DFT results

Calculations on monoclinic Ba2SrMg2Bi4 (C2/m) with r²SCAN (remark: without LO-TO splitting) yield a maximum zone-center phonon frequency (no LO-TO splitting) of 222 cm^-1.
With PET-OMAD-S+D3(BJ) (machine-learned potential), we obtain for tetragonal Ga4NPAs2 (I-4) a ΔE_f of -0.30 eV/atom.
With r²SCAN, we obtain for orthorhombic LaMn2SbAs (Cmcm) an electronic DOS in a window of about ±0.2 eV centered on the Fermi energy of 0.562 states/eV per atom, a spin polarization around the Fermi energy of -34.04 % and a highest spin magnetic moment among all atomic sites of 4.109 μB.
With HISS+SOC, we obtain for orthorhombic Ta2NbPd6Al3 (Cmmm) a calculated E_gap of 0.00 eV.
With GGA-PBEsol, we obtain for cubic MnNb (Pm-3m) a V/N of 13.9 A^3/atom.
Calculations on trigonal CaBiPO6 (P312) with r²SCAN yield a low-frequency dielectric constant of 12.0.
With WC, we obtain for tetragonal WRhCu2 (P4/mmm) an electronic DOS in a window of about ±0.2 eV centered on the Fermi energy of 1.106 states/eV per atom and an avg. Fermi velocity v_F of 3.014 10⁵ m/s.
Calculations on MgZrRhIn (F-43m) with N12-SX yield a calculated E_gap of 0.00 eV.
With RPA@r²SCAN, we obtain for RbClF6 (R-3m) a ΔE_f of -1.04 eV/atom.
Calculations on rhombohedral BeCd2ZnTe4 (R3m) (+2% biaxial strain in the (0001) plane) with PET-OMAD-S (machine-learned potential) yield a strain energy E_s of 5.409 meV atom⁻¹ and an average in-plane normal stress (+ tensile, − compressive) of 1.455 GPa.
Calculations on rhombohedral TiV2MoO6 (R3) with r²SCAN (remark: doubtful) yield a ΔE_f of -2.60 eV/atom.
With r²SCAN, we obtain for trigonal ordered Cd0.75Mg0.25S0.5Se0.5 (P3m1) a mass density of 4.578 g/cm³, a mean nearest-neighbour distance of 2.560 angstrom, a lattice parameter along the a axis of 4.221 angstrom, a length of lattice vector c of 13.72 angstrom and a Mg-site bond length averaged over the 4 nearest neighbours of 2.572 angstrom.
With rigid-ion Morse (force field), we obtain for trigonal CaAl2Ge2O8 (P-3) a V/N of 13.4 A^3/atom.
Calculations on monoclinic ordered Zr0.75Ti0.25Si (Cm) with PET-MAD-S 1.6 (machine-learned potential) yield a ΔE_f of -0.91 eV/atom.
With rMS-RPBEl, we obtain for tetragonal InGa2 (I4/mmm) (remark: doubtful: it includes the strain energy of another functional's geometry) a ΔE_f of 0.03 eV/atom.
Calculations on monoclinic Rb2LaBiS4 (P2/m) (at 4 GPa) with GGA-PBEsol yield a V/N of 26.6 A^3/atom.
Calculations on orthorhombic Mo2SiC (Imm2) with HSE yield a V/N of 11.8 A^3/atom.
Calculations on monoclinic Cd4MgZnSe5Te (Cm) (-1% biaxial strain in the (001) plane) with HSE yield a calculated E_gap of 1.64 eV.
With LDA (VWN), we obtain for hexagonal ZnPbSSe (P-6m2) (remark: doubtful: the gap is so narrow that the bands may be crossed or inverted) a calculated min. direct gap of 0.290 eV.
With HSE, we obtain for Mg2Zn2S3Se (P3m1) (remark: without LO-TO splitting) a maximum zone-center phonon frequency (no LO-TO splitting) of 387 cm^-1.
Calculations on cubic MgYCu4 (F-43m) (on the lattice of MgYCo4) with GGA-PBEsol (remark: without LO-TO splitting) yield a maximum zone-center phonon frequency (no LO-TO splitting) of 325 cm^-1.
Calculations on tetragonal FeCo2AlC (P4/mmm) with r²SCAN+rVV10 yield a V/N of 10.5 A^3/atom.
Calculations on tetragonal RuNiGe (P4/nmm) with GGA-PBEsol yield an electronic DOS in a window of about ±0.2 eV centered on the Fermi energy of 1.230 states/eV per atom, a spin polarization around the Fermi energy of -21.26 %, a single-crystal elastic constant C11 of 230.2 GPa, a single-crystal elastic constant C12 of 234.5 GPa, a single-crystal elastic constant C13 of 182.2 GPa and a single-crystal elastic constant C33 of 343.3 GPa.
With GGA-PBEsol, we obtain for trigonal MgHg2Zn3Se6 (P3m1) a Hill-averaged shear modulus G_H of 18.83 GPa, a VRH Young's modulus of 50.73 GPa, a single-crystal elastic constant C11 of 79.53 GPa, a single-crystal elastic constant C12 of 43.76 GPa and a single-crystal elastic constant C13 of 37.75 GPa.